Relaxed structures from a DFT study of P on Si's site next to a vacancy of C in SiC (P63mc); 4H polytype

They can include metastable forms, forms that only their symmetry keeps from distorting, and reference structures, such as a clean host or a free molecule. Many lattices were held, and may come from another functional. Learned potentials proposed many of the starting structures, and made any amorphous part.

A supercell with the defect (47 C, 1 P and 47 Si atoms, charge +2, net moment 1 μB), relaxed in r2SCAN:
95
Lattice="9.2337 5.3311 0 -9.2337 5.3311 0 0 5.3311 10.0772" pbc="T T T"
Si -4.599 2.662 0.007
Si -1.533 2.664 0.003
Si 1.543 2.68 0.005
Si 4.614 2.679 0.006
Si -6.156 5.33 0.025
Si -3.066 5.321 0.015
Si -1.545 7.994 0.003
Si 1.522 7.993 0.008
Si -0.012 10.652 0.015
C -1.536 2.665 1.891
C 1.541 2.663 1.891
C -6.156 5.327 1.9
C -3.078 5.329 1.9
C -0.001 5.332 1.884
C 3.078 5.331 1.864
C 6.157 5.332 1.885
C -4.619 7.994 1.891
C -1.542 7.995 1.892
C 1.533 7.995 1.89
C 4.622 7.995 1.89
C 0 10.66 1.898
Si 0.001 1.777 2.519
Si -4.614 4.438 2.523
Si -1.535 4.44 2.519
Si 1.542 4.446 2.475
Si 4.614 4.445 2.477
Si -6.155 7.105 2.52
Si -3.078 7.108 2.52
Si -0.005 7.107 2.515
Si 3.078 7.103 2.477
Si 6.162 7.107 2.515
Si -1.542 9.771 2.519
Si 1.538 9.77 2.523
C -1.523 4.445 4.417
C 1.58 4.466 4.394
C -6.155 7.103 4.415
C -3.088 7.117 4.418
C -0.004 7.109 4.413
C 3.078 7.06 4.395
C 6.162 7.109 4.412
C -4.655 9.796 4.397
C -1.552 9.777 4.416
C 1.543 9.758 4.419
C 4.614 9.757 4.418
C 0.012 12.449 4.416
Si -3.077 5.33 5.034
Si 0.004 5.347 5.032
P 3.078 5.33 4.952
Si -7.68 7.995 5.031
Si -4.631 7.994 5.033
Si -1.546 8 5.037
Si 1.527 7.985 5.031
Si 4.629 7.984 5.031
Si 7.702 8 5.037
Si -3.081 10.678 5.032
Si 0 10.663 5.034
Si 3.078 10.655 5.038
C 0.033 5.324 6.923
C -4.626 8.03 6.922
C -1.539 7.997 6.926
C 1.563 7.973 6.919
C 4.591 7.974 6.919
C -3.11 10.655 6.921
C 0 10.667 6.922
C 3.078 10.665 6.925
C 6.152 10.661 6.922
C -1.541 13.327 6.926
C 1.544 13.363 6.919
Si -1.537 6.227 7.565
Si 1.485 6.252 7.627
Si -6.158 8.82 7.625
Si -3.073 8.885 7.569
Si -0.004 8.881 7.564
Si 3.077 8.892 7.563
Si 6.159 8.882 7.564
Si 4.613 11.55 7.56
Si -4.563 11.584 7.626
Si -1.541 11.558 7.564
Si 1.541 11.551 7.561
Si -0.008 14.216 7.569
C 3.077 8.888 9.448
C 1.536 11.558 9.446
C 4.619 11.557 9.446
C -1.535 6.219 9.453
C 1.539 6.219 9.476
C -6.157 8.886 9.475
C -3.074 8.886 9.456
C 0.004 8.885 9.451
C 6.151 8.885 9.451
C -4.618 11.55 9.478
C -1.544 11.551 9.451
C -0.005 14.217 9.455
Si -0.002 10.664 10.07
Si 3.078 10.669 10.057
Si 6.157 10.663 10.071

A supercell with the defect (47 C, 1 P and 47 Si atoms, charge +2, net moment 1 μB), relaxed in HSE06:
95
Lattice="9.2337 5.3311 0 -9.2337 5.3311 0 0 5.3311 10.0772" pbc="T T T"
Si -4.6 2.662 0.007
Si -1.533 2.664 0.002
Si 1.542 2.679 0.006
Si 4.614 2.679 0.006
Si -6.156 5.33 0.025
Si -3.066 5.322 0.015
Si -1.545 7.995 0.002
Si 1.522 7.993 0.008
Si -0.011 10.652 0.015
C -1.536 2.665 1.891
C 1.541 2.663 1.891
C -6.156 5.327 1.901
C -3.078 5.329 1.901
C -0.001 5.332 1.884
C 3.078 5.331 1.865
C 6.157 5.332 1.885
C -4.619 7.994 1.892
C -1.542 7.995 1.892
C 1.533 7.996 1.891
C 4.622 7.995 1.89
C 0 10.66 1.899
Si 0.001 1.777 2.519
Si -4.614 4.438 2.524
Si -1.535 4.44 2.519
Si 1.542 4.446 2.475
Si 4.615 4.445 2.477
Si -6.155 7.106 2.52
Si -3.078 7.108 2.52
Si -0.005 7.107 2.515
Si 3.078 7.103 2.477
Si 6.162 7.107 2.515
Si -1.542 9.771 2.519
Si 1.537 9.77 2.524
C -1.522 4.444 4.418
C 1.582 4.467 4.394
C -6.155 7.103 4.415
C -3.088 7.117 4.418
C -0.004 7.109 4.413
C 3.079 7.058 4.395
C 6.162 7.109 4.412
C -4.657 9.797 4.397
C -1.552 9.776 4.417
C 1.543 9.758 4.419
C 4.614 9.757 4.418
C 0.012 12.449 4.416
P 3.078 5.329 4.946
Si -3.077 5.33 5.034
Si 0.005 5.346 5.031
Si -7.68 7.995 5.03
Si -4.631 7.994 5.032
Si -1.545 8 5.037
Si 1.528 7.984 5.031
Si 4.628 7.983 5.03
Si 7.702 8 5.037
Si -3.082 10.677 5.031
Si 0 10.663 5.034
Si 3.078 10.655 5.038
C 0.034 5.324 6.923
C -4.626 8.032 6.922
C -1.539 7.997 6.926
C 1.563 7.972 6.919
C 4.59 7.973 6.919
C -3.112 10.654 6.921
C 0 10.667 6.922
C 3.078 10.665 6.925
C 6.152 10.661 6.922
C -1.541 13.327 6.926
C 1.545 13.365 6.92
Si -1.537 6.226 7.565
Si 1.484 6.252 7.628
Si -6.158 8.818 7.626
Si -3.073 8.885 7.569
Si -0.003 8.881 7.563
Si 3.077 8.892 7.563
Si 6.158 8.882 7.563
Si -4.562 11.585 7.627
Si -1.541 11.557 7.563
Si 1.541 11.552 7.56
Si 4.613 11.551 7.56
Si -0.008 14.216 7.569
C 3.077 8.888 9.449
C 1.536 11.558 9.446
C 4.619 11.558 9.446
C -1.535 6.219 9.452
C 1.54 6.219 9.476
C -6.157 8.886 9.475
C -3.074 8.887 9.456
C 0.004 8.885 9.45
C 6.151 8.885 9.451
C -4.619 11.55 9.478
C -1.545 11.551 9.451
C -0.005 14.217 9.455
Si -0.002 10.665 10.069
Si 3.078 10.669 10.056
Si 6.157 10.664 10.07

A supercell with the defect (47 C, 1 P and 47 Si atoms, charge +2, net moment 1 μB), relaxed in PBEsol:
95
Lattice="9.2337 5.3311 0 -9.2337 5.3311 0 0 5.3311 10.0772" pbc="T T T"
Si -4.6 2.663 0.007
Si -1.532 2.663 0.002
Si 1.543 2.679 0.005
Si 4.613 2.679 0.005
Si -6.156 5.33 0.03
Si -3.067 5.321 0.014
Si -1.545 7.994 0.002
Si 1.522 7.994 0.007
Si -0.011 10.652 0.014
C -1.536 2.665 1.891
C 1.542 2.663 1.892
C -6.156 5.327 1.904
C -3.078 5.329 1.9
C -0.001 5.332 1.884
C 3.078 5.331 1.866
C 6.157 5.332 1.886
C -4.619 7.994 1.892
C -1.542 7.995 1.891
C 1.533 7.996 1.892
C 4.622 7.995 1.891
C 0.001 10.66 1.899
Si 0.001 1.777 2.519
Si -4.614 4.438 2.525
Si -1.535 4.44 2.519
Si 1.543 4.446 2.476
Si 4.614 4.446 2.478
Si -6.155 7.106 2.521
Si -3.078 7.108 2.521
Si -0.005 7.107 2.516
Si 3.079 7.102 2.479
Si 6.162 7.107 2.515
Si -1.541 9.771 2.519
Si 1.537 9.769 2.525
C -1.522 4.444 4.417
C 1.584 4.468 4.396
C -6.154 7.104 4.415
C -3.087 7.116 4.417
C -0.004 7.109 4.412
C 3.079 7.056 4.398
C 6.162 7.109 4.411
C -4.657 9.798 4.399
C -1.552 9.776 4.416
C 1.543 9.758 4.419
C 4.614 9.757 4.418
C 0.012 12.449 4.416
Si -3.077 5.33 5.034
Si 0.006 5.346 5.031
P 3.079 5.329 4.965
Si -7.68 7.997 5.03
Si -4.63 7.996 5.032
Si -1.544 8 5.037
Si 1.529 7.984 5.031
Si 4.627 7.984 5.03
Si 7.701 7.999 5.036
Si -3.082 10.677 5.031
Si 0 10.663 5.034
Si 3.078 10.656 5.038
C 0.037 5.323 6.922
C -4.627 8.034 6.921
C -1.538 7.996 6.926
C 1.565 7.971 6.919
C 4.588 7.973 6.918
C -3.114 10.654 6.92
C -0.001 10.667 6.922
C 3.077 10.668 6.925
C 6.152 10.661 6.923
C -1.543 13.326 6.925
C 1.544 13.366 6.918
Si -1.533 6.225 7.565
Si 1.501 6.243 7.623
Si -6.159 8.834 7.621
Si -3.072 8.884 7.569
Si 0 8.878 7.563
Si 3.076 8.895 7.563
Si 6.156 8.88 7.563
Si -4.578 11.578 7.622
Si -1.545 11.556 7.563
Si 1.541 11.555 7.56
Si 4.612 11.554 7.56
Si -0.01 14.215 7.568
C 0.004 8.885 9.45
C 3.077 8.889 9.448
C 1.536 11.559 9.446
C 4.619 11.558 9.446
C -1.534 6.219 9.452
C 1.541 6.218 9.477
C -6.157 8.887 9.476
C -3.073 8.886 9.455
C 6.15 8.884 9.451
C -4.62 11.549 9.478
C -1.545 11.551 9.45
C -0.006 14.217 9.455
Si -0.002 10.664 10.068
Si 3.078 10.67 10.056
Si 6.157 10.663 10.07

A supercell with the defect (47 C, 1 P and 47 Si atoms, charge +2, net moment 1 μB), relaxed in RPBE:
95
Lattice="9.2337 5.3311 0 -9.2337 5.3311 0 0 5.3311 10.0772" pbc="T T T"
Si -4.6 2.663 0.006
Si -1.532 2.663 0.002
Si 1.543 2.679 0.004
Si 4.613 2.679 0.004
Si -6.156 5.33 0.03
Si -3.067 5.321 0.013
Si -1.545 7.994 0.002
Si 1.522 7.994 0.007
Si -0.01 10.652 0.013
C -1.536 2.665 1.891
C 1.542 2.663 1.892
C -6.156 5.327 1.905
C -3.078 5.329 1.9
C -0.001 5.332 1.884
C 3.078 5.331 1.866
C 6.157 5.332 1.886
C -4.619 7.994 1.892
C -1.542 7.995 1.891
C 1.534 7.996 1.891
C 4.622 7.995 1.891
C 0.001 10.66 1.898
Si 0.001 1.777 2.519
Si -4.614 4.438 2.525
Si -1.535 4.44 2.519
Si 1.543 4.447 2.476
Si 4.614 4.446 2.478
Si -6.155 7.106 2.521
Si -3.078 7.108 2.521
Si -0.005 7.107 2.515
Si 3.079 7.102 2.479
Si 6.162 7.107 2.515
Si -1.541 9.771 2.519
Si 1.537 9.77 2.525
C -1.523 4.445 4.417
C 1.581 4.467 4.397
C -6.155 7.104 4.415
C -3.087 7.116 4.417
C -0.004 7.109 4.412
C 3.079 7.059 4.398
C 6.162 7.109 4.411
C -4.655 9.797 4.399
C -1.551 9.776 4.416
C 1.543 9.758 4.419
C 4.614 9.758 4.418
C 0.012 12.449 4.416
Si -3.077 5.33 5.034
Si 0.005 5.346 5.031
P 3.079 5.329 4.97
Si -7.681 7.996 5.03
Si -4.63 7.995 5.032
Si -1.544 8 5.037
Si 1.529 7.985 5.031
Si 4.627 7.984 5.03
Si 7.701 8 5.036
Si -3.082 10.677 5.031
Si 0 10.663 5.034
Si 3.078 10.656 5.037
C 0.039 5.322 6.922
C -4.628 8.036 6.921
C -1.538 7.996 6.925
C 1.567 7.969 6.918
C 4.587 7.97 6.918
C -3.117 10.654 6.92
C -0.001 10.667 6.923
C 3.077 10.667 6.925
C 6.153 10.661 6.923
C -1.543 13.326 6.925
C 1.545 13.368 6.918
Si -1.531 6.225 7.565
Si 1.511 6.237 7.621
Si -6.159 8.844 7.619
Si -3.072 8.884 7.568
Si 0 8.877 7.563
Si 3.076 8.894 7.562
Si 6.155 8.879 7.564
Si -4.588 11.572 7.62
Si -1.546 11.556 7.563
Si 1.542 11.556 7.56
Si 4.612 11.555 7.56
Si -0.01 14.215 7.568
C 0.005 8.885 9.45
C 3.077 8.889 9.448
C 1.536 11.559 9.446
C 4.619 11.559 9.446
C -1.534 6.219 9.452
C 1.542 6.217 9.476
C -6.157 8.889 9.475
C -3.073 8.886 9.455
C 6.15 8.884 9.451
C -4.621 11.548 9.478
C -1.545 11.55 9.45
C -0.006 14.216 9.455
Si -0.002 10.664 10.068
Si 3.078 10.67 10.056
Si 6.157 10.663 10.069
